Computed values

At the DFT (r2SCAN) level, CaGe7N10 in Pc, #7 shows an average Ca Bader charge of 1.62 e, an average Ge Bader charge of 2.15 e and an average N Bader charge of -1.67 e.
According to r2SCAN+rVV10, C8H4Br3N in P21/c, #14 has a volume of 14 Å^3/atom.
According to DFT (r2SCAN), Sn4Mg in I4/mmm, #139 has a product of resistivity and electron mean free path along the least favourable axis of 49.9 ×10⁻¹⁶ Ω m².
At the hybrid DFT (HSE06) level, HoLiK2Cl6 in P21/c, #14 (remark: 4f levels left out) shows a computed Eg of 6.9 eV.
At the DFT (r2SCAN) level, AuRh2S4 in Fd-3m shows a S NQR frequency ν_NQR (highest line) of 2.22 MHz.
At the r2SCAN+rVV10 level, U2Se3S in C2/m, #12 shows an electron effective mass me* along the b direction of 2.8 m_e and an electron effective mass along a direction 11° from [101] of 33 m_e.
According to r2SCAN+rVV10, Y2CaO2 in I4/mmm, #139 has a R at λ = 450 nm of 10 %, a R at λ = 550 nm of 48 %, a R at λ = 633 nm of 51 % and a R at λ = 650 nm of 51 %.
According to DFT (r2SCAN), Zn2CuRh in I4/mmm, #139 has a Vzz(Rh) of 4.15 ×10²¹ V/m², an EFG asymmetry parameter η at the Rh site of 0.00, a Vzz(Cu) of 3.98 ×10²¹ V/m², an EFG asymmetry parameter η at the Cu site of 0.00, a Cu quadrupolar coupling constant CQ (absolute value) of 21.2 MHz and a Cu NQR frequency ν_NQR (highest line) of 10.6 MHz.